First-principles data

gaseous NbF3 by PBE0-D3(BJ) (remark: a ground state's spin is unsure) → shortest Nb-F bond in the coordination sphere of the central atom 1.853 Å, d_max(Nb-F), center to ligand 1.878 Å, intrinsic atomic orbital charge on the central Nb 1.49 e, net Bader charge on the Nb center 2.05 e
gaseous NbF4Cl⁻, doublet, anion of: chlorotetrafluoroniobium by ωB97X-D3(BJ) → length of the shortest bond between central Nb and ligand F 1.882 Å, longest centre–ligand distance r_max(Nb–F) 1.963 Å, Nb–Cl distance 2.456 Å, smallest angle subtended at niobium by its chlorine and fluorine neighbours 89 deg, max. bond angle Cl-Nb-F 177 deg, minimum bond angle θ(F–Nb–F) 88 deg
gaseous NbF5(NH3), name: amminepentafluoroniobium by ωB97X-D3(BJ) → length of the shortest bond between central Nb and ligand F 1.843 Å, longest centre–ligand distance r_max(Nb–F) 1.876 Å, Nb–N distance 2.325 Å, minimum bond angle θ(F–Nb–F) 88 deg, largest F–Nb–F bond angle 161 deg, smallest angle subtended at niobium by its fluorine and nitrogen neighbours 80 deg